{"compound": "HgZn3S3Se", "space_group": "#160", "system": "(11-20) face, t_film = 9.8 Å", "method": "HSE06", "mean distance to the nearest neighbour [Å]": 2.346, "distance between the film's outermost nuclei [Å]": 8.678, "shortest distance between two atoms [Å]": 2.256}
{"compound": "BaPd2Bi3", "space_group": "#166", "system": "neutral N at an interstitial site, 24-atom host supercell, chemical potentials taken from the elemental phases", "method": "PBEsol", "formation energy [eV]": 2.97}
{"compound": "VNbO4", "space_group": "#51", "system": "Co dopant on a vanadium site, substitution level 1/4", "method": "HISS", "computed gap between filled and empty levels [eV]": 2.770, "net spin moment of the cell [μB]": 8, "largest spin moment on one atom [μB]": 2.661}
{"compound": "CoAsO4", "space_group": "#74", "system": "(110) face, t_film = 8.0 Å", "method": "HSE06", "computed smallest direct gap [eV]": 3.682}
{"compound": "lead(IV) oxide", "space_group": "#62", "system": "(001) face, t_film = 14.1 Å", "method": "AM05", "remark": "doubtful: it includes the strain energy of another functional's geometry", "surface energy [J/m2]": 1.00}
{"compound": "Sc6Ga2N", "space_group": "#225", "method": "r2SCAN", "density of states within about 0.2 eV of the Fermi level [states/eV per atom]": 0.903}
{"compound": "Ga2TiO5", "space_group": "#63", "method": "r2SCAN", "density [g/cm³]": 4.974, "mean distance to the nearest neighbour [Å]": 1.890, "lattice constant a [Å]": 3.639, "lattice constant b [Å]": 9.820, "lattice constant c [Å]": 9.991, "mean distance from Ga to its 6 nearest neighbours [Å]": 2.007}
{"compound": "Ga5AlP3As3", "space_group": "#156", "system": "Hg dopant on a Ga site (site 1 of 5), substitution level 1/15", "method": "AM05", "computed widest gap near the Fermi level [eV]": 0.461, "computed gap between filled and empty levels [eV]": 0.000}
{"compound": "Sn2HgS3", "space_group": "#139", "method": "PBEsol", "density of states within about 0.2 eV of the Fermi level [states/eV per atom]": 0.288, "shear modulus (Hill average) [GPa]": 20.21, "Young's modulus (Hill average) [GPa]": 54.96, "elastic constant C11 [GPa]": 104.4, "elastic constant C12 [GPa]": 63.14, "elastic constant C13 [GPa]": 39.62}
{"compound": "Hf4CN3", "space_group": "#12", "system": "neutral C vacancy, 48-atom host supercell, chemical potentials taken from the elemental phases", "method": "vdW-DF3-opt2", "remark": "doubtful: it includes the strain energy of another functional's geometry", "formation energy [eV]": 2.15}
{"compound": "Zr4In2N", "space_group": "#141", "system": "(101) face, t_film = 8.7 Å", "method": "HSE06", "computed band gap [eV]": 0.00}
{"compound": "Ti3Ni3Ge2Si", "space_group": "#189", "system": "(10-10) face, t_film = 10.7 Å", "method": "r2SCAN", "surface energy [J/m2]": 2.34}